Simulation summary

Au1 Br6 K2 Mn1 [I4/m, tetragonal] by HSE06 => highest Mn on-site moment magnitude within atom-centered spheres 4.42 μB, highest Au on-site moment magnitude within atom-centered spheres 0.34 μB
Ag1 Br2 Cs1 [Cmcm, orthorhombic] by r2SCAN+rVV10 => Cs 5p electron count per atom (filled states) 6.0, mean energy of the filled cesium 5p states measured from the valence band edge -7.82 eV, Ag 4d electron count per atom (filled states) 9.9, mean energy of the filled silver 4d states measured from the valence band edge -2.39 eV, Br 4p electron count per atom (filled states) 5.7, mean energy of the filled bromine 4p states measured from the valence band edge -2.31 eV
Ag8 Mg1 [I4/mmm, tetragonal] by r²SCAN => D(EF) 0.29 per eV per atom
C1 Hf4 In2 P1 [P-3m1, trigonal] by r²SCAN => C 2p electron count per atom (filled states) 3.3, normalized first moment of the occupied C 2p projected density of states about EF -3.49 eV, P 3p electron count per atom (filled states) 3.6, normalized first moment of the occupied P 3p projected density of states about EF -4.53 eV
Sc4AgZnAl2 [R-3m] by r²SCAN => modulus of rigidity 47.0 GPa, E 119 GPa, transverse contraction ratio 0.26, density ρ 4.34 g/cm3, bulk modulus of elasticity 83.0 GPa, universal anisotropy index (5G_V/GR + KV/KR − 6) 1.9
N3 Sc2 Ta1 [Pnma, orthorhombic] by r²SCAN => light transmittance τv of a 10 nm layer 76 %, spectral extent of optical hyperbolicity 0.00 eV, mean imaginary part of the interband dielectric function from 800 to 2500 nm 20
As3 S1 Sc6 Se2 [C2/m, monoclinic] by r²SCAN => mean atomic volume 20.1 A^3/atom
Cu1 Mo1 Zr2 [Fm-3m, cubic] by r²SCAN => R at λ = 450 nm 47 %, R at λ = 550 nm 61 %, R at λ = 633 nm 66 %, R at λ = 650 nm 66 %
Br8 Mg1 Pb1 Sn2 [P2/m, monoclinic] by r2SCAN + spin-orbit coupling => r2SCAN Eg w/ SOC 2.29 eV
strontium hafnate [P4mm, tetragonal] by r²SCAN => K/G 1.76, P-wave velocity VP 6.30 km s⁻¹, S-wave velocity VS 3.59 km s⁻¹, average speed of sound 3.99 km s⁻¹, θD 493 K, minimum phonon thermal conductivity 1.3 W/mK [experimental value: SrHfO3 (orthorhombic perovskite, Pnma): longitudinal speed of sound 6118 m/s (ceramic, 298 K, 91% dense, ultrasonic pulse-echo), transverse speed of sound 3531 m/s (ceramic, 298 K, 91% dense, ultrasonic pulse-echo), Debye temperature 490 K (ceramic, from elastic constants, 91% dense, ultrasonic pulse-echo)]
Ge1 K1 Se3 [P-1, triclinic] by r2SCAN+rVV10 => EFG tensor eigenvalue Vzz for K 0.98 ×10²¹ V/m², EFG asymmetry (K) 0.25, magnitude of CQ(K) 1.42 MHz, highest K NQR frequency 0.719 MHz, EFG tensor eigenvalue Vzz for Ge -7.71 ×10²¹ V/m², EFG asymmetry (Ge) 0.42
O12 S3 Sn2 [R-3, rhombohedral] by r²SCAN => mean atomic volume 15.1 A^3/atom